Computed values

Compound & Symmetry & System & Theory & Remark & Surface energy [J/m²] \\
\hline
(1 1 0)-oriented AgCl6Cs2Ir surface & Fm-3m & t_film = 7.1 Å & r²SCAN+SOC & doubtful: it includes the strain energy of another functional's geometry & 0.28 \\
orthorhombic Pt$_{4}$In & Imma & (0 0 1) surface, 6.9 Å thick & HSE06 hybrid DFT & doubtful: it includes the strain energy of another functional's geometry & 1.62 \\
tetragonal Pt$_{2}$CuGa & I4/mmm & (1 0 0) surface, 9.9 Å thick & PET-MAD-S 1.6 (machine-learned potential) & - & 1.84 \\
trigonal Fe$_{2}$Co$_{3}$Ga & P-3m1 & (10-10) surface, 6.9 Å thick & r²SCAN+rVV10 & doubtful: it includes the strain energy of another functional's geometry & 2.96 \\
monoclinic CdZn$_{4}$S$_{2}$Te$_{3}$ & Cm & (0 1 0) surface, 4.2 Å thick & r2SCAN meta-GGA & - & 0.27 \\
In3AlN3P & Cm & (010) surface, 3.6 Å film & PET-OMat-S (machine-learned potential) & - & 1.07 \\
UPTe & I4/mmm & (100) surface, 4.0 Å film & HSE06 hybrid DFT & doubtful: it includes the strain energy of another functional's geometry & 0.47 \\
rhombohedral SnGe$_{4}$S$_{2}$Se$_{3}$ & R3m & (11-20) surface, 7.8 Å thick & DFT-LDA & doubtful: it includes the strain energy of another functional's geometry & 0.41 \\